Simulation summary

junction between β-(Al0.75Ga0.25)2O3 and β-(Al0.625Ga0.375)2O3, (010) orientation, at the in-plane lattice constant of β-(Al0.625Ga0.375)2O3 by a dielectric-dependent hybrid + SOC (remark: this method failed a lab check: barrier for holes) => valence band offset ΔE$_{v}$ (positive if lower in β-(Al0.625Ga0.375)2O3) -0.078 eV
β-Ta$_{2}$N (0001)/cubic SrN$_{2}$O$_{6}$ (111) by r2SCAN+rVV10 => minimum interfacial distance 1.87 Å, interface dipole Δ -0.06 eV
PtZn on top of β-Ga$_{2}$O$_{3}$ (100) by DFT (r2SCAN) => interface energy per unit area 0.69 J m⁻²
SiO$_{2}$ (100) (P4$_{1}$2$_{1}$2)/fcc Rh (111) by r2SCAN+rVV10 (remark: an idealized interface; this method failed its lab check) => frozen-ion A/C of the interface -1.5 m²/F, excess equivalent oxide thickness Δt$_{eq}$ at fixed ionic positions -0.5 Å
I4/mmm TiAl3(101) on P63mc ZnS(10-10) [4H polytype] by r2SCAN+rVV10 => minimum interfacial distance 2.33 Å, interface dipole Δ -0.20 eV
TiN (001) in contact with NaTaO$_{3}$ (120) by r2SCAN+rVV10 => equilibrium interface separation d$_{eq}$ 2.06 Å
a-Al$_{2}$O$_{3}$ with a largely disordered BeIr overlayer, with 7 O/nm² at the interface by DFT (r2SCAN) (remark: a learned potential made the glass; this method failed its lab check) => gate electrode EWF 4.692 eV
AgTaO3/LaScO3 on PrScO3(001) by a dielectric-dependent hybrid + SOC => valence band offset ΔE$_{v}$ (positive if lower in LaScO$_{3}$) 0.697 eV, computed energy gap of AgTaO$_{3}$ 3.173 eV, computed energy gap of LaScO$_{3}$ 6.182 eV
junction between GaAsSb (25% Sb) and InGaAs (50% In), (001) orientation, at the in-plane lattice constant of InP by HSE06 + SOC => conduction band offset ΔE$_{c}$ (positive if lower in GaAs$_{0.75}$Sb$_{0.25}$) -0.243 eV, valence band offset ΔE$_{v}$ (positive if lower in In$_{0.5}$Ga$_{0.5}$As) 0.295 eV, computed energy gap of GaAs$_{0.75}$Sb$_{0.25}$ 0.600 eV, computed energy gap of In$_{0.5}$Ga$_{0.5}$As 0.652 eV
stannite Cu$_{2}$CdGeTe$_{4}$ (001) covered by tetragonal NbP (101) by r2SCAN+rVV10 with HSE06 band edges (remark: this method failed a lab check: a barrier's change between two metals on one substrate) => n-type Schottky barrier 0.40 eV, p-type Schottky barrier 0.13 eV
MoTe2 on BiBrTe by r2SCAN+rVV10 => E$_{b}$ 14.03 meV/Å², interface spacing 3.796 Å, interface dipole Δ -0.033 eV
junction between In$_{0.125}$Ga$_{0.875}$As$_{0.3125}$Sb$_{0.6875}$ and In$_{0.25}$Al$_{0.75}$As$_{0.5625}$Sb$_{0.4375}$, (001) orientation, at the in-plane lattice constant of InP by HSE06 + SOC => conduction band offset ΔE$_{c}$ (positive if lower in In$_{0.125}$Ga$_{0.875}$As$_{0.3125}$Sb$_{0.6875}$) 0.418 eV, valence band offset ΔE$_{v}$ (positive if lower in In$_{0.25}$Al$_{0.75}$As$_{0.5625}$Sb$_{0.4375}$) 0.572 eV, computed energy gap of In$_{0.125}$Ga$_{0.875}$As$_{0.3125}$Sb$_{0.6875}$ 0.498 eV, computed energy gap of In$_{0.25}$Al$_{0.75}$As$_{0.5625}$Sb$_{0.4375}$ 1.488 eV
monolayer GaTe on Ta2Se by r2SCAN+rVV10 => unrelaxed separation energy per unit area 0.291 J m⁻², interfacial separation d$_{int}$ 3.499 Å, work function Φ of the contact 3.760 eV, vacuum level shift on adding the 2D layer 0.122 eV
a-Ta$_{0.9}$Si$_{0.1}$O$_{2.45}$/Si insulator-semiconductor interface by dielectric-dependent PBE0 (remark: a learned potential made the glass; this method failed its lab check) => computed forbidden gap width of the dielectric 5.789 eV
Pd (001) in contact with LiGaO$_{2}$ (010) by r2SCAN+rVV10 with HSE06 band edges => n-type Schottky barrier 2.13 eV
tetragonal Na$_{2}$HgO$_{2}$ (001) covered by cubic LiZn (100) by r2SCAN+rVV10 with HSE06 band edges (remark: this method failed a lab check: a barrier's change between two metals on one substrate) => n-type Schottky barrier 0.18 eV, p-type Schottky barrier 2.61 eV
TaB$_{2}$ on top of diamond (001) by r2SCAN with HSE06 band edges (remark: this method failed its lab check) => n-type Schottky barrier 4.19 eV, p-type Schottky barrier 1.11 eV
a-Y$_{0.6}$Dy$_{0.4}$O$_{1.5}$/4H-SiC insulator-semiconductor interface by dielectric-dependent PBE0 (remark: a learned potential made the glass; 4f levels left out) => computed forbidden gap width of the dielectric 5.497 eV
amorphous-SiO$_{2}$/mostly crystalline HfO$_{2}$ interface with an oxide layer of Be and Th in a 75:25 ratio by DFT (r2SCAN) (remark: a learned potential made the glass) => shift in threshold voltage -0.109 V, additional thickness 1.645 Å, energy relative to the crystalline oxide, normalised per cation 0.520 eV
junction between AlGaSb (50% Al) and GaSb, (001) orientation, at the in-plane lattice constant of GaSb by HSE06 + SOC => conduction band offset ΔE$_{c}$ (positive if lower in Al$_{0.5}$Ga$_{0.5}$Sb) -0.378 eV, valence band offset ΔE$_{v}$ (positive if lower in GaSb) -0.217 eV, computed energy gap of Al$_{0.5}$Ga$_{0.5}$Sb 1.184 eV, computed energy gap of GaSb 0.589 eV
cubic CuBr (110) deposited on tetragonal CuAlSe$_{2}$ (110) by hybrid DFT (HSE06) (remark: this method missed its lab check) => valence band offset ΔE$_{v}$ (positive if lower in CuAlSe$_{2}$) 0.02 eV, conduction band offset ΔE$_{c}$ (positive if lower in CuAlSe$_{2}$) -0.10 eV
cubic NiAl (110)/orthorhombic HfSi (001) by r2SCAN+rVV10 => work of separation (WoS) 2.63 J m⁻², minimum interfacial distance 2.24 Å, ΔΦ (NiAl relative to HfSi) 1.08 eV
cubic ScS (100)/monoclinic Ga$_{2}$O$_{3}$ (100) by r2SCAN+rVV10 => minimum interfacial distance 2.15 Å, interface dipole Δ -1.14 eV
cubic CaTe (100)/cubic BaSnO$_{3}$ (100) by r2SCAN+rVV10 => work of separation (WoS) 0.98 J m⁻², minimum interfacial distance 2.32 Å, interface dipole Δ 0.29 eV